First-principles data

[r2SCAN+rVV10] AcLiRbCl5 [C2/c]: quadrupole coupling size (Li) = 0.027 MHz, highest NQR line (Li) = 0.015 MHz, field gradient Vzz (Ac) = 12.3 ×10²¹ V/m², field gradient's asymmetry (Ac) = 0.56
[DFT-r2SCAN] Pd2SrSi2 [I4/mmm]: electrons per atom (filled shells, Pd 4d) = 9.3, band centre from the Fermi level (filled shells, Pd 4d) = -3.75 eV, electrons per atom (filled shells, Si 3p) = 3.1, band centre from the Fermi level (filled shells, Si 3p) = -3.19 eV
[DFT-r2SCAN] AuPtNi2 [Pmmm]: field gradient Vzz (Ni) = -2.17 ×10²¹ V/m², field gradient's asymmetry (Ni) = 0.71, quadrupole coupling size (Ni) = 8.49 MHz, highest NQR line (Ni) = 4.59 MHz
[DFT-r2SCAN] Ti4SiN3 [P63/mmc]: plasma frequency = 4.37 eV, rms Fermi velocity = 4.29 ×10⁵ m/s, resistivity times mean free path = 11.7 ×10⁻¹⁶ Ω m², lowest plasma frequency = 4.33 eV, highest plasma frequency = 4.46 eV, resistivity times mean free path along best axis = 11.3 ×10⁻¹⁶ Ω m²
[DFT-r2SCAN] Co2VNbSi2 [Pm]: nearest neighbours (Co–Si) = 2.29 Å, nearest neighbours (V–Co) = 2.31 Å, nearest neighbours (Nb–Co) = 2.40 Å
[r2SCAN+rVV10] Zn2AgTe3 [Cc]: plasma frequency = 2.64 eV, rms Fermi velocity = 4.23 ×10⁵ m/s, resistivity times mean free path = 32.6 ×10⁻¹⁶ Ω m², lowest plasma frequency = 2.48 eV, highest plasma frequency = 2.92 eV, resistivity times mean free path along best axis = 25.7 ×10⁻¹⁶ Ω m²
[DFT-r2SCAN] Ni15CrGe4 [P4/mmm]: plasma frequency = 1.79 eV, rms Fermi velocity = 1.51 ×10⁵ m/s, resistivity times mean free path = 26.4 ×10⁻¹⁶ Ω m², lowest plasma frequency = 1.24 eV, highest plasma frequency = 2.01 eV, resistivity times mean free path along best axis = 21.3 ×10⁻¹⁶ Ω m²
[DFT-r2SCAN] CoVB3 [Cmcm]: interband ε2 (3 eV) = 16, interband ε2 (5 eV) = 10
[DFT-r2SCAN] BeNa4H6 [Cc]: hole mass (at 9° from [10−1]) = 2.0 m_e, hole mass (along b) = 3.1 m_e, hole mass (at 8° from [101]) = 3.3 m_e
[DFT-r2SCAN] La5BaS8 [I-4]: unscreened plasma energy of free electrons = 1.43 eV, least unscreened plasma energy over polarisations = 1.36 eV, lowest plasmon = 11.18 eV, sunlight absorbed by an opaque piece = 79 %, daylight through a 10 nm film = 84 %, width of hyperbolic range = 0.00 eV
[DFT-r2SCAN] Ga2ZnPdY [I-4m2] (remark: metallic, and in good metals electrons carry most of the heat): electronic thermal conductivity by Wiedemann Franz at 300 K = 34 W/(m K), bulk over shear modulus = 2.99, longitudinal sound speed = 4.49 km/s, transverse sound speed = 2.16 km/s, mean sound speed = 2.43 km/s, Debye temperature = 276 K, minimum lattice thermal conductivity = 0.71 W/(m K)
[DFT-r2SCAN] AlCu2Y2 [Immm]: interband ε2 (3 eV) = 5.2, interband ε2 (5 eV) = 7.1
[DFT-r2SCAN] WZrMn2O8 [Cmmm]: Neel temperature = 85 K, mean field temperature = 229 K, Curie Weiss temperature = -274 K, magnon bandwidth = 32 meV, slowest magnon speed = 7.2 km/s
[DFT-HSE06] Cs2RbSeF [P4/mmm]: calculated least direct gap = 2.76 eV, calculated band gap with spin-orbit coupling = 2.69 eV
[DFT-r2SCAN] ScIrAu2 [P4/mmm] (remark: metallic, and in good metals electrons carry most of the heat): bulk over shear modulus = 2.67, longitudinal sound speed = 4.15 km/s, transverse sound speed = 2.08 km/s, mean sound speed = 2.33 km/s, Debye temperature = 272 K, minimum lattice thermal conductivity = 0.71 W/(m K)
[DFT-r2SCAN] Al2Ag3Ca2 [C2/m]: nearest neighbours (Ag–Al) = 2.68 Å, nearest neighbours (Ca–Al) = 3.12 Å
[DFT-r2SCAN] AmK3Si2O7 [Cmcm]: site moments (Am) = 5.43 μB
[DFT-r2SCAN] GaInCa3 [Cmcm]: resistivity times mean free path along worst axis = 23.9 ×10⁻¹⁶ Ω m²
[DFT-r2SCAN] Ga5Rh3Mg2 [C2/c]: mean Bader basin volume (Mg) = 6.2 Å³, mean Bader basin volume (Rh) = 21.6 Å³, mean Bader basin volume (Ga) = 16.2 Å³
[DFT-r2SCAN] Cu2AgCaF8 [I-4]: formation energy = -2.22 eV/atom
[DFT-r2SCAN] Mg13Ca [Fm-3c]: mean Bader basin volume (Ca) = 20.9 Å³, mean Bader basin volume (Mg) = 22.0 Å³
[DFT-r2SCAN] Pt8Ti2Si [Immm]: mean interband ε2 from 800 to 2500 nm = 36
[r2SCAN+U] Mn3NiY4O12 [P-1]: volume = 11.1 Å³/atom
[r2SCAN+rVV10] Sc2BiNa3Te6 [C2/m]: quadrupole coupling size (Sc) = 0.557 MHz, highest NQR line (Sc) = 0.119 MHz
[r2SCAN+U] ilmenite NiTiO3 [R-3]: mean spins with what they induce (Ni) = 2 μB
[r2SCAN+U] CrKP2O7 [P21/c]: nearest neighbours (P–O) = 1.49 Å, nearest neighbours (Cr–O) = 1.93 Å, nearest neighbours (K–O) = 2.73 Å
[DFT-r2SCAN] La3Rh4Si4 [I-43m]: nearest neighbours (Rh–Si) = 2.33 Å, nearest neighbours (La–Si) = 3.09 Å
[DFT-r2SCAN] IrFePuU [F-43m]: electrons per atom (filled shells, U 6d) = 3.0, band centre from the Fermi level (filled shells, U 6d) = -2.90 eV, electrons per atom (filled shells, U 5f) = 2.9, band centre from the Fermi level (filled shells, U 5f) = -1.35 eV, electrons per atom (filled shells, Pu 6d) = 2.8, band centre from the Fermi level (filled shells, Pu 6d) = -2.66 eV
[r2SCAN shifted to the HSE06 gap] Li2CaHfSe4 [P2/m]: refractive index at long wavelengths = 2.58, electronic permittivity = 6.68, refractive index at 589 nm = 2.81, birefringence at long wavelengths = 0.190, birefringence at 589 nm = 0.265, onset of direct absorption at 1 per μm = 1.74 eV
[r2SCAN+U+rVV10] Mn2AgRbBr8 [P-3]: field gradient Vzz (Rb) = 0.05 ×10²¹ V/m², field gradient's asymmetry (Rb) = 0.00, quadrupole coupling size (Rb) = 0.176 MHz, highest NQR line (Rb) = 0.088 MHz, field gradient Vzz (Ag) = -0.99 ×10²¹ V/m², field gradient's asymmetry (Ag) = 0.00
[DFT-r2SCAN] Mn2C [Pnnm]: states at the Fermi level per eV per atom of its element (Mn 3d) = 0.55, states at the Fermi level per eV per atom of its element (C 2p) = 0.11
[r2SCAN+rVV10 shifted to the HSE06 gap] ErMo(CN)8·4H2O [P4/nmm] (remark: 4f levels left out): calculated onset above band gap = 0.06 eV, onset of direct absorption at 10 per μm = 2.40 eV, direct absorption at 589 nm = 0.00 per μm, efficiency of an ideal solar cell 0.5 μm thick by direct absorption = 2.9 %